Calculations on GeN₄Si₂ [P2₁/m] with HSE (remark: doubtful: it includes the strain energy of another functional's geometry) yield an energy of mixing from Si3N4 and Ge3N4 in the P63/m structure of 8.346 meV/atom.